Simulation summary

A (010) slab of monoclinic Zr₂PtGe (zirconium platinum germanide) (P2₁/m, monoclinic) (thickness t = 7.8 Å) was studied in MS0, where its N(E) within ~0.2 eV of EF equals 0.686 states/eV per atom.

triclinic WSe₆ICl₆ (P1̄, triclinic) was studied in rVV10, where its N(E) within ~0.4 eV of EF equals 0.558 states/eV per atom.

Within HISS, orthorhombic Ta-Cr-Mn compound Ta₆Cr₅Mn (Immm, orthorhombic) is found to have a N(E) within ~0.4 eV of EF of 0.696 states/eV per atom.

Within vdW-DF3-opt1, hexagonal BaMo₃Se₃ (barium molybdenum selenide) (P6₃/m, hexagonal) (remark: doubtful: it includes the strain energy of another functional's geometry) is found to have a formation energy per atom of -0.87 eV atom⁻¹.

Within r2SCAN, hexagonal ZrTaAlC (zirconium tantalum aluminum carbide) (P6₃mc, hexagonal) is found to have a formation energy per atom of -0.71 eV atom⁻¹.

tetragonal Zr-W-Zn compound Zr₄WZn₃ (P4/mmm, tetragonal) was studied in PBEsol, where its formation energy per atom equals -0.20 eV atom⁻¹.

Within rev-vdW-DF2, an atomically thin sheet of orthorhombic ordered W₀.₅Mo₀.₅Te₂ (Cmm2, orthorhombic) (thickness of 2 layers) is found to have a harmonic mean of the directional hole effective masses of 0.515 m_e.

tetragonal Y-Zn-Al compound Y₂ZnAl (110) (P4/mmm, tetragonal) (thickness t = 10.0 Å) was studied in HSE06, where its work function φ equals 3.62 eV.